DFT results

compound & symmetry & case & theory & result \\
\hline
IrScBa2O6 & Fm-3m & 193Ir Mössbauer parameters & r2SCAN & Ir isomer shift δ (vs. Ir metal) -0.17 mm/s \\
C42H18F8O4 & P-1 & - & r2SCAN+rVV10 & volume 10.0 Å³ per atom \\
MgFeO(BO3) & Pnma & - & r2SCAN+U & volume 9.7 Å³ per atom \\
FeBO3 & P6_3/mmc & - & r2SCAN+U & electric field gradient V_zz at O -9.79 ×10²¹ V/m²; O-site field-gradient asymmetry parameter 0.41; magnitude of the O quadrupole coupling constant 6.06 MHz; highest O NQR frequency 1.76 MHz \\
Ga6Ti10N & P-31m & - & r2SCAN & theoretical E_g 0.00 eV \\
MnCuLa2S5 & Cmc2_1 & - & r2SCAN & worst-axis resistivity scaling figure of merit ρ_0 × λ 192 ×10⁻¹⁶ Ω m²; spin polarisation of the current 99 % \\
VI2·2H2O & P-1 & - & HSE06 & magnitude of the largest V magnetic moment within atomic spheres 2.26 μ_B \\
Nb2YbBa3O9 & P-3m1 & - & r2SCAN & absolute value of the spin moment μ_S at the Yb site (SOC included) 0.31 μ_B; net spin magnetic moment including spin–orbit interaction 0.07 μB per formula unit \\
MgCd2S3 & Cmc21 & - & r2SCAN & ratio of bulk to shear moduli (K/G) 3.31; longitudinal speed of sound 4.64 km s⁻¹; shear sound velocity 2.15 km s⁻¹; average elastic wave velocity v_m 2.42 km s⁻¹; T_D 249 K; glass limit of κ_lat 0.59 W m-1 K-1 \\
Sn2PbRb2S4 & C2/m & - & r2SCAN+rVV10 & convex hull distance ΔE_hull 44 meV atom⁻¹; crystal binding energy relative to isolated atoms 3.52 eV/atom; density 4.69 g cm⁻³; E_form (SOC) -0.825 eV/atom \\
Fe2RaI8 & P-1 & - & r2SCAN+U+rVV10 & n(Fe 3d) per atom summed over filled states 6.1; iron 3d band centre (filled states only, valence band top at zero) -5.45 eV; n(I 5p) per atom summed over filled states 5.5; iodine 5p band centre (filled states only, valence band top at zero) -1.35 eV \\
Ru2PdZn9 & P4/mmm & - & r2SCAN & σ_abs/V for a small spherical nanoparticle in water at λ = 400–700 nm 19 μm²/μm³; σ_abs/V for a small spherical nanoparticle in water at λ = 700–1350 nm 6.3 μm²/μm³ \\
Cs2Gd2Bi2S & I4/mmm & - & r2SCAN+rVV10 & magnetic moment 2.00 μB per atom \\
OsTmB2 & Pnma & - & r2SCAN & bulk elastic modulus 227 GPa \\
CrSn3P6O24 & R3 & - & r2SCAN & shear modulus G 37.7 GPa; E 93.7 GPa; ν 0.24; density 3.58 g cm⁻³; modulus of hydrostatic compression 60.6 GPa; universal elastic anisotropy index 0.50 \\
InTi5S8 & C2/m & - & r2SCAN & d ln μ/d ln V of the magnetic moment μ 4.09; modulus of hydrostatic compression 63.2 GPa \\